DFT results

1. amorphous In-Ga-Zn oxide (In:Ga:Zn = 3:1:2), O atom (bonded to 4 In; 3.49 Å from the defect) at an O vacancy (charge +2; the missing O was bonded to 3 In and 1 Zn; nearest metals Zn at 1.9 Å, In at 2.3 Å, In at 2.4 Å, In at 2.6 Å and In at 3.4 Å): LAK on r2SCAN geometries (remark: such values missed their lab check; a learned potential made the glass; includes a lasting rearrangement of the glass) ¹⁷O C_Q -1.13 MHz
2. amorphous Al2O3, one Kr atom, at one cell's bottleneck, in a ring of 5 Al and 5 O atoms, centred 1.26 Å from the nearest atom of the undisturbed glass, closest contact Kr to O 2.41 Å: r2SCAN+rVV10 (remark: a learned potential made the glass; bonds of the glass change) hop length 6.3 Å, maximum net displacement of a glass atom in the jump over the barrier 0.6 Å, migration energy E_m for that individual jump from its shallower side, computed with coarser settings 2.26 eV, ΔE‡ for that one hop from the deeper to the shallower site (coarser settings) 3.53 eV
3. bare Ru(0001), reaction Ru(tmm)(CO)3 → C7H5O3Ru* + H* (by C-H scission; Ru(tmm)(CO)3 = tricarbonyl(trimethylenemethane)ruthenium) at a full inhibitor layer of methanethiol (bound by MeSH → CH3S* + ½ H2; 6.3 per nm²), 1.57 nm² cell: optB88-vdW//r2SCAN+rVV10 (remark: not checked against measurements; the inhibitors move aside, over an unknown barrier) ΔE_rxn (separated reactants → adsorbed products) 1.10 eV
4. CF4 adsorbed at the hydroxylated (001) surface of anatase TiO2, with a terminal OH density of 4.7 nm⁻², non-dissociative adsorption, θ = 0.78 nm⁻²: ωB97M-V//r2SCAN+rVV10 (remark: not checked against measurements; the real surface's reconstruction is left out) electronic adsorption energy ΔE_ads, exothermic negative -0.26 eV
5. Hf(NEtMe)4 adsorbed on hydroxylated monoclinic HfO2(-111), with 2.3 terminal OH and 2.3 bridging OH per nm², coverage 0.76 per nm², intact: RPBE-D3//r2SCAN+rVV10 (remark: not checked against measurements) electronic adsorption energy ΔE_ads, exothermic negative -1.80 eV
6. F substituting for one Si atom at a depth of 2.5 Å in Ni/Si-terminated NiSi(111), axes chosen so that b < a < c: rev-vdW-DF2 F height above the topmost atoms of the clean surface -2.75 Å, F offset from the lattice site 0.41 Å, nearest-neighbor F–Ni distance 2.09 Å, AIM atomic charge q_F -0.73 e, maximal displacement magnitude among host atoms 0.28 Å
7. α-cristobalite SiO2(101) with 4.9 single silanols per nm², reaction O-Si(SiCl3)Cl2* + H2O + H2O → O-Si(SiCl3)Cl(OH)* + HCl + H2O (co-reactant's ligand exchange; following O-H* + Si2Cl6 → O-Si(SiCl3)Cl2* + HCl; the grafted Si is bonded to one O of the surface; SiCl3 = trichlorosilyl), 1.63 nm² cell: r2SCAN+rVV10 interatomic distance of the newly created Si-O bond in the reaction product 1.62 Å
8. an O vacancy in amorphous InGaZnO4 of low density (4.75 g/cm³), mean over sites: HSE06 (relaxed in HSE06) (remark: a learned potential made the glass; probably too shallow; leaves out levels buried in the valence band, so may be too shallow) occupied Kohn–Sham defect level relative to the CBM, q = 0 -1.71 eV
9. H_O (one H on an O site) in amorphous In-Ga-Zn oxide with In:Ga:Zn = 1:2:1, -1 charge state, H–Zn and H–In bond lengths 1.78 and 1.85 Å, shortest H···O distance 2.27 Å: r2SCAN (remark: a learned potential made the glass; this method's wavenumbers just missed their lab check) highest harmonic vibrational frequency of H 1529 1/cm, QTAIM charge of H -0.45 e
10. [La(C2O4)(H2O)7]+ in water, capped square antiprismatic, singlet, ligand bound by 2 carboxyl O; ligand, in any protonation state: oxalate: ωB97M-V/SMD//B3LYP-D4 with no outer waters IAO net charge q(La) 1.67 e, intrinsic atomic orbital charge on the oxalate ligand -1.58 e, average intrinsic atomic orbital (IAO) charge per coordinated water molecule 0.13 e, charge of the most positive hydrogen atom in the intrinsic atomic orbital basis 0.425 e
11. Ca+Ta co-substituted AlN in the zinc blende structure (cation site fractions: Ca 25%, Ta 12.5%), cell and ions relaxed to zero stress, single Al30Ca12Ta6N48 SQS cell: r2SCAN+rVV10 (remark: not checked against measurements) total energy relative to the wurtzite structure 52.9 meV per formula unit
12. hydroxylated monoclinic ZrO2(-111), with 2.3 terminal OH, 2.3 bridging OH and 2.3 H2O per nm², etch step *Zr + *OH + HF(g) → *Zr-F + H2O(g) (HF turning OH into H2O), cell area 1.33 nm²: r2SCAN+rVV10 (remark: not checked against measurements; a better way to the gas may need less; no saddle was found; the barrier from the intact adsorbed state is unknown) overall E_a (max. rise from any state to a later one, incl. desorption) 1.20 eV
13. tetragonal (P42/nmc) ZrO2 co-doped with La on 3.12% and Al on 3.12% of the cation sites, with compensating vacancies on 1.56% of the O sites, cell and ions relaxed to zero stress, single Zr30LaAlO63 SQS cell: HSE06 on r2SCAN+rVV10 geometries (remark: the same calculation in r2SCAN+rVV10 missed its lab check) energy difference from the polar Pca2_1 phase, E − E(Pca2_1) -13.3 meV per formula unit
14. intermediate 1 in the scission of the Si-O bond of SiO2 (cluster model Si(OH)2F-OSiH3) by H2SO4 in an aqueous medium, 3 further explicit waters, etchant at 1 mol/L, its parts already together, associative path; at this point: adduct: B3LYP-D4/C-PCM r(Si–O_leaving) 1.635 Å
15. Cd solute atom in the Σ9 (221)/[1-10] symmetric tilt GB of face-centred cubic Al, replacing the least crowded aluminum atom, one solute atom for every 0.96 nm²: r2SCAN (remark: this method missed its lab check) impurity segregation energy with respect to the substitutional position in bulk Al (negative = attractive) -0.30 eV
16. a-InGaZnO (In:Ga:Zn = 2:1:2), Ga atom (bonded to 4 O at 1.82 to 1.93 Å), quenched sample no. 2, free of defects: LAK on r2SCAN geometries (remark: such values missed their lab check; a learned potential made the glass) ⁷¹Ga quadrupole coupling C_Q (eQV_zz/h) 19.8 MHz